* Sn–O bond rupture upon HF2⁻ attack on the Sn-silicate model compound Sn(OH)3-OSi(OH)3 in aqueous media, with 3 extra explicit water molecules and 1 M etchant, route where the new group first attaches to the metal: ωB97M-V/SMD//B3LYP-D4 (remark: this method missed its lab check; the metal has fewer neighbors than in many solids, so may react far more easily than its film; the metal may hold too few waters; ωB97M-V's barriers on metals are below measured ones; forms with a further bridge, which can be much lower, were left out) effective activation Gibbs energy at 25 °C (maximum rise above the lowest preceding minimum, reactants included) 52.1 kJ/mol, per-bond log10 TST rate (rate in s⁻¹) for 1 M etchant at T = 25 °C 3.7
* bare Ru(0001) surface, N atom (bonded to 2 H and C, and to Ru of the surface) of intact adsorbed tBuNH2, at a coverage of 0.99/nm²: r²SCAN ΔSCF on r²SCAN+rVV10 geometries (remark: not checked against measurements) core-level N 1s binding-energy shift (relative to N bonded to 2 H and C in gaseous tBuNH2, after adding the adsorbate-free surface's work function) 0.05 eV, initial-state part of the N 1s shift (relative to N bonded to 2 H and C in gaseous tBuNH2, after adding the adsorbate-free surface's work function) 3.11 eV, final-state (screening) part of the N 1s shift (relative to N bonded to 2 H and C in gaseous tBuNH2, after adding the adsorbate-free surface's work function) -3.06 eV